| Compound | Space group | Method | Result |
|---|---|---|---|
| RbAgHfTe3 | P21/m | r2SCAN+rVV10 | linear pressure coefficient of Eg -84.8 meV/GPa; calculated dE_g/d ln V 2.16 eV; calculated logarithmic volume derivative of the minimum direct bandgap 1.92 eV; bulk modulus of elasticity 25.4 GPa |
| C12H7N3OS | No. 9 | r2SCAN+rVV10 | linear pressure coefficient of Eg -93.9 meV/GPa; calculated dE_g/d ln V 1.18 eV; calculated logarithmic volume derivative of the minimum direct bandgap 1.22 eV; bulk modulus of elasticity 12.5 GPa |
| CuYSrTe3 | No. 11 | r2SCAN+rVV10 | linear pressure coefficient of Eg -28.1 meV/GPa; calculated dE_g/d ln V 1.15 eV; calculated logarithmic volume derivative of the minimum direct bandgap 1.15 eV; bulk modulus of elasticity 40.9 GPa |
| MnCN2 | R-3m | r²SCAN | linear pressure coefficient of Eg -46.3 meV/GPa; calculated dE_g/d ln V 4.32 eV; logarithmic volume derivative of the magnetic moment 0.13; bulk modulus of elasticity 93.2 GPa |